Calculated properties

Task: estimate the PBEsol ΔSCF on r2SCAN geometries result for Cr substituting for Ti (CrTi) in tetragonal strontium titanium oxide (space group I4/mcm) (charge +2, atom: Ti with 6 O at 1.82 to 2.21 Å, 3.9 Å from the defect) (remark: such values missed their lab check, which had only other elements; metastable, as the same atoms form a lower defect).
Answer: Ti 2p core-level binding energy shift from the defect-free crystal -0.06 eV

Q: What does HSE06 on r2SCAN+rVV10 geometries give for wurtzite-type Al0.75Sc0.25N containing 2.08 at.% substitutional arsenic on an anion basis (σ = 0, Al36Sc12N47As SQS (one configuration), homogeneous P reversal, wurtzite → h-BN-like → inverted wurtzite)?
A: The calculated Eg (at the transition state) is 2.6 eV.

Q: What does r²SCAN give for a Zn atom (bonded to 4 O at 1.94 to 2.17 Å) in amorphous multicomponent oxide with In, Ga and Zn cations in a mole ratio of 5:1:6 (quenched, defect-free, sample ID 7) (remark: such values missed their lab check; a learned potential made the glass; the sign means little, as η is near 1)?
A: The electric quadrupole interaction constant C_Q(⁶⁷Zn) is 25.0 MHz and the EFG asymmetry parameter η is 0.91.

Task: estimate the r²SCAN result for a free-standing 0.42 nm thick (110) film of OsSi (space group Pm-3m) (2 atomic layers).
Answer: electronic density of states at the Fermi energy, N(EF) 0.903 states/(eV atom)

Q: What does harmonic transition-state theory on optB88-vdW//rev-vdW-DF2 give for WI2* → WI* + I* on W(110) (remark: the same calculation in rev-vdW-DF2 missed its lab check on barriers; a bond is so stretched that an adsorbate may be little more than its pieces; the barrier may be too low, as DFT didn't follow the whole path)?
A: The base-10 logarithm of the forward reaction rate constant in s⁻¹ at 200 °C is 11.1, the base-10 logarithm of the forward reaction rate constant in s⁻¹ at 300 °C is 11.3 and the base-10 logarithm of the forward reaction rate constant in s⁻¹ at 400 °C is 11.4.

Task: estimate the r2SCAN ΔSCF on r2SCAN+rVV10 geometries result for a C atom (bonded to 2 H, N and C) of intact adsorbed AlH3(NEtMe2) on bare Cu(111) (coverage 1.14 per nm²) (remark: not checked against measurements; at best metastable, as a reacted form is lower).
Answer: initial-state part of the C 1s shift (relative to C bonded to 2 H, N and C in gaseous AlH3(NEtMe2), after adding the adsorbate-free surface's work function) 1.08 eV

Task: estimate the r²SCAN result for defect complex V_O + 2 H near the heterointerface of a monoclinic HfO2(001) film on amorphous SiO2 (d = 5.9 Å from interface 1 into m-HfO2) (remark: one site in one model; its depth differs with its charge; the same calculation in HSE06 missed its lab check).
Answer: (+2/0) charge transition level above the VBM of monoclinic HfO2 3.30 eV and (0/-2) charge transition level above the VBM of monoclinic HfO2 4.50 eV

Task: estimate the HSE06 on r2SCAN geometries result for an O atom (bonded to 3 In and 1 Zn; 2.70 Å from the defect) at an O vacancy holding one H (charge -1; as H on metal; the missing O was bonded to 2 Ga and 1 Zn; nearest metals Ga at 1.5 Å, Ga at 1.5 Å, Zn at 2.0 Å, Zn at 3.8 Å and In at 3.8 Å) in InGaZnO4 in the amorphous phase (remark: such values missed their lab check; a learned potential made the glass; metals trap two of the electrons, and in HSE06 such forms are almost never as stable as charge +1).
Answer: NQCC C_Q for ¹⁷O -2.49 MHz